{"formula": "wurtzite ZnSe", "case": "Zn-site Sn (Sn(Zn)), substituted fraction x = 1/18", "xc": "WC", "calculated HOMO-LUMO energy gap ΔE_HL [eV]": 0.556}
{"formula": "Hf2ZnIn", "case": "(110)-oriented film, around 8 Å in thickness", "xc": "HISS+SOC", "density of states within about 0.2 eV of the Fermi energy [states/eV per atom]": 0.765}
{"formula": "SrWF5", "sg": "C2/c", "case": "Mo substituting for W, 1 in 4", "xc": "r²SCAN+D3(BJ)-ATM", "remark": "doubtful: the cells may be in different spin or electronic states, so their differences needn't come from the stated change", "calculated largest energy gap near the Fermi level [eV]": 1.523}
{"formula": "CaSn4Se6", "case": "(100) film, about 9 Å thick (on the ordered crystal's own axes), with S for the outermost Se", "xc": "HSEsol", "calculated energy gap [eV]": 0.0}
{"formula": "c-BP", "xc": "r2SCAN", "lattice parameter along the a axis [Å]": 4.532, "lab value": "a = 4.53 Å (cubic)"}
{"formula": "orthorhombic In2AlAs3", "sg": "Cmc21", "case": "(110) slab, thickness t = 12.4 Å", "xc": "HSE06", "calculated energy gap [eV]": 1.8}
{"formula": "y-Y2Si2O7", "case": "Y-site W (W(Y)), substituted fraction x = 1/8", "xc": "HSE06", "substitution energy E_sub [eV]": 8.0}
{"formula": "trigonal Pd2TeSe6", "sg": "P-31m", "case": "(11-20) slab, thickness t = 13.4 Å", "xc": "HSE06", "electron affinity [eV]": 4.8}
{"formula": "orthorhombic YRuSn2", "sg": "Cmcm", "case": "(001) slab, thickness t = 11.0 Å", "xc": "r2SCAN", "γ_surf [J/m2]": 1.2}
{"formula": "tetragonal AgIn8", "sg": "I4/mmm", "xc": "PET-MAD-S 1.6 (machine-learned potential)", "bulk modulus K [GPa]": 45}
{"formula": "monoclinic LaYS3", "sg": "P21/m", "xc": "PBEsol", "volume per atom [Å3/atom]": 24}
{"formula": "hexagonal HfZr2", "sg": "P-62m", "case": "Zr-site Ta (Ta(Zr)) (next to 6 Hf and 6 Zr), 25% Ta substitution", "xc": "MS0", "density of states within about 0.4 eV of the Fermi energy [states/eV per atom]": 1.153}
{"formula": "IrPdGe2", "sg": "Pmn21", "case": "(100) surface, 5.4 Å film", "xc": "OFR2", "remark": "doubtful: it includes the strain energy of another functional's geometry", "γ_surf [J/m2]": 1.6}
{"formula": "Sc3Ni4Ge2Si2", "sg": "Immm", "xc": "HSE06", "density of states within about 0.4 eV of the Fermi energy [states/eV per atom]": 0.309}
{"formula": "cubic Fr2LaAgBr6", "sg": "Fm-3m", "case": "Br-site Cl (Cl(Br)), substituted fraction x = 1/18", "xc": "PBEsol", "substitution energy E_sub [eV]": -0.3}
{"formula": "orthorhombic Rh5Sn", "sg": "Cmmm", "xc": "SevenNet-l3i5 (machine-learned potential)", "modulus of rigidity (Hill average) [GPa]": 56.21, "aggregate Young's modulus Y (VRH) [GPa]": 155.5, "Voigt-Reuss-Hill Poisson ratio ν_VRH": 0.383, "aggregate compressional wave velocity V_P [km/s]": 5.069, "polycrystalline transverse sound velocity [km/s]": 2.207, "θ_D from the mean sound velocity [K]": 299.7}
{"formula": "WMo3Se8", "sg": "P-6m2", "case": "Sb substituting for W, 1 in 4", "xc": "LDA", "remark": "doubtful: it includes the strain energy of another functional's geometry", "substitution energy E_sub [eV]": 4.7}
{"formula": "TlSe-type InGaTe2", "case": "Ga-site C (C(Ga)), substituted fraction x = 1/8", "xc": "r2SCAN", "lattice parameter along the a axis [Å]": 8.555, "c-axis lattice parameter [Å]": 6.685, "mean dopant–neighbour distance over the 4 closest atoms [Å]": 2.267, "relative change in volume per atom [%]": -1.230}
{"formula": "monoclinic PtPd2Au", "sg": "C2/m", "xc": "r2SCAN", "lattice parameter along the a axis [Å]": 4.844, "lattice constant b [Å]": 2.795, "c-axis lattice parameter [Å]": 9.359}
{"formula": "monoclinic Mn2Pd6Ag", "sg": "C2/m", "xc": "PBEsol", "remark": "not the ground state; without LO-TO splitting", "top zone-centre optical mode [cm-1]": 213}
{"formula": "rhombohedral Zr2Ti4NbN7", "sg": "R-3m", "case": "N-site O (O(N)) (site 2 of 4), 14.3% O substitution", "xc": "PBEsol", "density of states within about 0.4 eV of the Fermi energy [states/eV per atom]": 0.425}
{"formula": "MgNi2O4", "sg": "C2/m", "case": "neutral F interstitial, 28-atom cell", "xc": "PBEsol", "maximum host-atom displacement Δr_max [Å]": 0.239}
{"formula": "rhombohedral BaZrO3", "sg": "R-3c", "case": "(10-10) slab, thickness t = 3.4 Å", "xc": "HSEsol", "electron affinity [eV]": 1.5}
{"formula": "tetragonal RhCo2Ni9", "sg": "P4/mmm", "case": "neutral vacancy on the Ni sublattice (V(Ni)) (site 2 of 4), 48-atom host supercell, chemical potentials taken from the elemental phases", "xc": "PET-OMat-S (machine-learned potential)", "ΔE_f [eV]": 1.7}